Calculated properties

formula, case, functional, remark, result
thermal Mo ALD on Mo(110) (Mo(acac)3 + Si2H6), "doses: 10 Pa for 2 s then 100 Pa for 10 s, with 5 s purges, acac: acetylacetonate", a mean-field microkinetic model on rev-vdW-DF2 (worse than guessing on published processes), "this model missed its lab check; the precursor already loosens a ligand as it lands; the model has no sink for the precursor's carbon, so any that stays limits growth; no growth of Mo, with solid C favoured; that may be false, as this functional puts deposition too far uphill", net growth per cycle of molybdenum at a deposition temperature of 200 °C 0.00 atoms/nm²
MoCl5/Si3H8 thermal ALD of MoSi2 on Mo/Si-terminated tetragonal MoSi2(110), "doses: 10 Pa for 2 s then 100 Pa for 10 s, with 5 s purges", a mean-field microkinetic model on r²SCAN+rVV10//rev-vdW-DF2 (worse than guessing on published processes), "this model missed its lab check; some by-products' volatility is assumed; no growth of MoSi2; that may be false, as this functional puts deposition too far uphill; the amount may depend on the film's assumed reach", net growth per cycle of molybdenum at a deposition temperature of 400 °C 0.0067 atoms/nm²; net growth per cycle of silicon at a deposition temperature of 400 °C 0.013 atoms/nm²